First-principles data

Within r2SCAN, a palladium self-interstitial in PdSi (Pnma, #62) (remark: not checked against measurements) is found to have an effective formation energy (stoichiometric crystal at 300 °C) of 2.09 eV. Within RPBE on r²SCAN geometries, copper diffusion via vacancies in WC (P$\bar{6}$m2, #187) (occupying the C lattice site, associated with a missing C atom) (remark: not checked against measurements) is found to have a solute-vacancy binding energy (positive if they attract) of 0.32 eV. the gas-phase reaction WOF4(NHMe2) → WOF4 + HNMe2 was studied in a collision-limit estimate on ωB97M-V//PBE0-D3(BJ) (remark: not checked against measurements), where its log10 of an upper bound on the high-pressure rate constant in s⁻¹ (200 °C) equals 5.3, its log10 of an upper bound on the high-pressure rate constant in s⁻¹ (300 °C) equals 7.6 and its log10 of an upper bound on the high-pressure rate constant in s⁻¹ (400 °C) equals 9.2. an unsupported (011) nanosheet comprising 8 cationic layers of orthorhombic Pca21-ZrO$_2$ (polar axis: c, cell area: 38 Å², adsorbed H$_2$O: 2 per face, H⁺ moved from positive to negative face: 1) was studied in r²SCAN+rVV10 (remark: not checked against measurements), where its effective coordination number in cation layer 7 (counted from the polarization's positive face) equals 6.7 and its effective coordination number in cation layer 8 (counted from the polarization's positive face) equals 6.2.